When tetragonal CrTa$_{4}$ (space group I4/m) is calculated with r2SCAN meta-GGA, the ΔH$_{f}$ is 0.06 eV/atom.
When orthorhombic ZnAg (space group Cmmm) is calculated with r2SCAN meta-GGA, the ΔH$_{f}$ is -0.03 eV/atom. In experiments on ZnAg (phase not stated), the formation enthalpy is -14.2 kJ/mol (298 K).
We ran r2SCAN meta-GGA on orthorhombic Ga$_{2}$NiLa (space group Cmmm) and found that its modulus of rigidity (G) is 48.8 GPa, its tensile modulus is 124 GPa, its lateral contraction ratio ν is 0.27, its crystal density is 7.09 g cm⁻³, its bulk modulus (K) is 90.3 GPa and its universal anisotropy index A^U is 0.42.
We ran r2SCAN+rVV10 on tetragonal ThRb$_{2}$Br$_{5}$Cl (space group I4mm) and found that its calculated energy band gap is 4.46 eV.
When cubic Sn$_{3}$Sb$_{4}$ (space group P-43m) is calculated with r2SCAN+rVV10, the VB1–VB2 splitting is 0.00 eV.
When Sc4Pd2Ga5 (space group P2/m) is calculated with r2SCAN meta-GGA, the PDOS(E$_{F}$) of scandium 3d orbitals per eV per atom of Sc is 0.74, the PDOS(E$_{F}$) of palladium 4d orbitals per eV per atom of Pd is 0.10, the PDOS(E$_{F}$) of gallium 4s orbitals per eV per atom of Ga is 0.033 and the PDOS(E$_{F}$) of gallium 4p orbitals per eV per atom of Ga is 0.36.
When monoclinic UKGeO$_{5}$ (space group C2/c) is calculated with r2SCAN+U shifted to the HSE06 gap, the 589 nm refractive index along an indicatrix axis inclined at 15° to a is 1.83, the b-axis refractive index at 589 nm is 1.86 and the n(589 nm) at 10° from c is 1.90.
When pyrochlore Hf$_{2}$Ce$_{2}$O$_{7}$ is calculated with r2SCAN+U, the occupation n_5d per Ce atom is 1.1, the occupied Ce 5d band center relative to the valence band maximum is -4.95 eV, the occupation n_4f per Ce atom is 1.2, the occupied Ce 4f band center relative to the valence band maximum is -0.41 eV, the occupation n_5d per Hf atom is 1.7 and the occupied Hf 5d band center relative to the valence band maximum is -5.29 eV.